compound, space group, method, result
Ca4Bi2O9, P-3c1, r2SCAN, computed least direct gap 2.17 eV
Th3SiS8, "I-42m, #121", HSE06, computed least direct gap 3.02 eV; computed band gap with spin-orbit coupling 2.88 eV
Ga5Li3N6, "Cm, #8", HSEsol, computed least direct gap 2.90 eV; computed band gap with spin-orbit coupling 2.90 eV; density 5.26 g/cm³; energy above competing phases 68 meV/atom
Ba3Al4Sb2Si4O22, P-3, HSE06, computed least direct gap 5.19 eV; computed band gap with spin-orbit coupling 5.19 eV
BaBeSiO2F4, P21, HSE06, computed least direct gap 7.68 eV
silver indium diphosphate, "P21/c, #14", HSE06, computed least direct gap 4.49 eV
LaSCl, P21/c, HSE06, computed least direct gap 4.00 eV; computed band gap with spin-orbit coupling 3.90 eV
Hg2(BF4)F3, R-3m, HSE06+D3, computed least direct gap 3.13 eV; computed band gap with spin-orbit coupling 3.04 eV; density 5.81 g/cm³; energy above competing phases 54 meV/atom
half-Heusler ZrNiGe, F-43m, HSE06, computed least direct gap 1.42 eV; computed band gap with spin-orbit coupling 0.83 eV
AlLiRb2As2, "Pmmn, #59", HSE06+D3, computed least direct gap 1.05 eV; computed band gap with spin-orbit coupling 1.04 eV; density 3.59 g/cm³; energy above competing phases 178 meV/atom
Sr2Ba4C9, "C2/m, #12", HSE06, computed least direct gap 0.85 eV; computed band gap with spin-orbit coupling 0.85 eV
Ga13Cs3As10, "R-3, #148", HSE06, computed least direct gap 1.19 eV
MnCoCa2Si2O10, "P-1, #2", HSE06, computed least direct gap 2.16 eV; density 3.93 g/cm³; energy above competing phases 91 meV/atom
HgCu3TeI3, "R3m, #160", HSE06, computed least direct gap 1.16 eV; computed band gap with spin-orbit coupling 0.92 eV
V2Ni5O8, "Immm, #71", r2SCAN+U, computed least direct gap 1.01 eV
Cd2BaTe3, "Pmn21, #31", HSE06, computed least direct gap 1.83 eV